Calculated properties

amorphous InGaZnO4 generated with a cooling rate of 3 K/ps, Ga atom (with a share of the trapped electrons; neighbours O at 1.88, 1.94 and 1.97 Å; nearest metal Zn at 2.44 Å; 1.76 Å from the defect) at an O vacancy (charge 0; the missing O was bonded to 1 In, 1 Ga and 2 Zn; nearest metals Zn at 1.7 Å, Ga at 1.8 Å, Zn at 2.3 Å, In at 2.4 Å and Zn at 2.9 Å) / DFT (r2SCAN) (remark: not checked against measurements; a learned potential made the glass; with the core hole its sign may differ) / initial-state gallium 1s core-electron binding energy minus its mean value in the film without defects: 0.38 eV / defect-induced initial-state shift in the Ga 1s binding energy of the same atom: 0.21 eV